First-principles data

r²SCAN+rVV10 run on Ba2BiO6Sc (space group Fm-3m, #225) finished: calculated electronic band gap = 2.46 eV
r²SCAN+U run on Na2MgNiF6 (space group Pc) finished: magnetic moment = 0.00 μ_B/atom